Simulation summary

rhombohedral CoFe (R-3m) / DFT (PBE) / volumetric mass density: 8.309 g/cm^3 / average distance from each atom to its closest neighbor: 2.519 Å / lattice parameter along the a axis: 2.544 Å / unit-cell parameter c: 12.28 Å / shortest Co nearest-neighbor distance: 2.519 Å; vs experiment: CoFe (wairauite, Pm-3m): density = 8.2 g/cm³
trigonal Sn2CdS3 (P-3m1) / DFT (PBE) / volumetric mass density: 5.216 g/cm^3 / average distance from each atom to its closest neighbor: 2.849 Å / lattice parameter along the a axis: 4.073 Å / unit-cell parameter c: 9.883 Å / average Cd-site bond length (6 nearest neighbors): 2.788 Å
tetragonal AgGaS2 / DFT (PBEsol) / volumetric mass density: 4.788 g/cm^3 / average distance from each atom to its closest neighbor: 2.342 Å / lattice parameter along the a axis: 5.652 Å / unit-cell parameter c: 10.50 Å / average S-site bond length (4 nearest neighbors): 2.395 Å; vs experiment: density = 4.7 g/cm³ (chalcopyrite, 298 K), a = 5.755 Å
kappa-carbide Co3AlC / DFT (PBE) / volumetric mass density: 6.967 g/cm^3 / average distance from each atom to its closest neighbor: 2.013 Å / lattice parameter along the a axis: 3.719 Å / average Al-site bond length (12 nearest neighbors): 2.630 Å
tetragonal LiAgIn2S4 (I-4) / DFT (PBEsol) / volumetric mass density: 4.249 g/cm^3 / average distance from each atom to its closest neighbor: 2.443 Å / lattice parameter along the a axis: 5.742 Å / unit-cell parameter c: 11.21 Å / average S-site bond length (4 nearest neighbors): 2.467 Å
fcc Y (Fm-3m) / DFT (PBEsol) / volumetric mass density: 4.805 g/cm^3 / average distance from each atom to its closest neighbor: 3.516 Å / lattice parameter along the a axis: 4.972 Å / average Y-site bond length (12 nearest neighbors): 3.516 Å; vs experiment: Y (P63/mmc): density = 4469 kg/m³ (293 K)
trigonal Hg3S2Se (P-3m1) / DFT (PBEsol) / volumetric mass density: 9.778 g/cm^3 / average distance from each atom to its closest neighbor: 2.748 Å / lattice parameter along the a axis: 3.902 Å / unit-cell parameter c: 9.595 Å / average Hg-site bond length (6 nearest neighbors): 2.763 Å
cubic SrCaNbZrO6 (F-43m) / r2SCAN meta-GGA / volumetric mass density: 5.005 g/cm^3 / average distance from each atom to its closest neighbor: 2.184 Å / lattice parameter along the a axis: 8.149 Å / average Nb-site bond length (6 nearest neighbors): 2.001 Å
Ga2PSb (P3m1) / DFT (PBE) / volumetric mass density: 4.796 g/cm^3 / average distance from each atom to its closest neighbor: 2.470 Å / lattice parameter along the a axis: 4.133 Å / unit-cell parameter c: 6.838 Å / average P-site bond length (4 nearest neighbors): 2.467 Å
Cd2SSe (R-3m) / DFT (PBEsol) / volumetric mass density: 6.613 g/cm^3 / average distance from each atom to its closest neighbor: 2.745 Å / lattice parameter along the a axis: 3.904 Å / unit-cell parameter c: 19.17 Å / average Cd-site bond length (6 nearest neighbors): 2.763 Å
Hf4N3 (I4/mmm) / DFT (PBEsol) / volumetric mass density: 13.80 g/cm^3 / average distance from each atom to its closest neighbor: 2.209 Å / lattice parameter along the a axis: 4.488 Å / unit-cell parameter c: 9.034 Å / Hf-site bond distance averaged over the first neighbor shell: 2.239 Å
tetragonal ZnSnO2 (P4mm) / PBE+D3(BJ) / volumetric mass density: 5.349 g/cm^3 / average distance from each atom to its closest neighbor: 2.075 Å / lattice parameter along the a axis: 3.888 Å / unit-cell parameter c: 4.438 Å / average Zn-site bond length (4 nearest neighbors): 2.021 Å
AgCuAl2 (P-3m1) / DFT (PBEsol) / volumetric mass density: 5.638 g/cm^3 / average distance from each atom to its closest neighbor: 2.514 Å / lattice parameter along the a axis: 3.803 Å / unit-cell parameter c: 5.299 Å / average Ag-site bond length (8 nearest neighbors): 2.666 Å
Ni3Ag3Sn2 (Pm) / DFT (PBEsol) / volumetric mass density: 9.098 g/cm^3 / average distance from each atom to its closest neighbor: 2.500 Å / lattice parameter along the a axis: 6.617 Å / b-axis length: 3.059 Å / unit-cell parameter c: 6.661 Å / β angle of the conventional unit cell: 93.71 °
P4Te3 (R-3m) / PBE+D3(BJ) / volumetric mass density: 5.619 g/cm^3 / average distance from each atom to its closest neighbor: 2.649 Å / lattice parameter along the a axis: 3.801 Å / unit-cell parameter c: 35.91 Å / P-site bond distance averaged over the first neighbor shell: 2.661 Å
Cd2Hg2S3Te (P3m1) / DFT (PBE) / volumetric mass density: 6.094 g/cm^3 / average distance from each atom to its closest neighbor: 2.618 Å / lattice parameter along the a axis: 4.336 Å / unit-cell parameter c: 14.22 Å / average Hg-site bond length (4 nearest neighbors): 2.624 Å